| compound | space group | case | theory | remark | average carrier speed at the Fermi level [×10⁵ m/s] |
|---|---|---|---|---|---|
| Ga9 Pt2 Y3 | No. 71 | r2SCAN structure, axes a < b < c | LAK | - | 6.94 |
| Ge1 Pt1 Sr1 | No. 198 | r2SCAN structure | PBEsol | - | 5.90 |
| ScRhGe | P-62m | r2SCAN structure | LAK | - | 6.31 |
| Y5Al3C4 | P4/mbm | r2SCAN structure | HSE06 | - | 3.73 |
| Ir2 Mg1 | No. 194 | r2SCAN structure | PBEsol | - | 4.34 |
| hcp Re | P63/mmc | r2SCAN structure | r2SCAN | the lattice has imaginary phonons at 295 K in one or more functionals | 7.19 |
| Ge1 La1 Pt1 | No. 109 | r2SCAN structure | r2SCAN | - | 4.18 |
| CuAl2-type dichromium boride | - | r2SCAN structure | HSE06 | the lattice has imaginary phonons at 295 K in one or more functionals | 4.64 |
| Pt2Mo-type VNi2 | Immm | r2SCAN structure, axes a < b < c | PBEsol | - | 3.93 |
| Li2 Sb1 | No. 190 | r2SCAN structure | PBEsol | - | 8.26 |
| B2 La1 Rh3 | No. 191 | r2SCAN structure | PBEsol | - | 5.54 |
| Ni3Ti-type TiPd₃ | - | r2SCAN structure | HSE06 | - | 5.04 |
| Cu4 Lu3 Si4 | No. 71 | r2SCAN structure, axes a < b < c | r2SCAN | - | 6.32 |
| C1 Mo3 Re2 | No. 213 | r2SCAN structure | r2SCAN | - | 1.98 |
| Ca₂N (dicalcium nitride) | No. 166 | r2SCAN structure | HSE06 | without dispersion, so weakly bound layers or chains may lie too far apart | 6.25 |
| Ca1 Ga4 | No. 139 | r2SCAN structure | r²SCAN with spin–orbit coupling | - | 11.1 |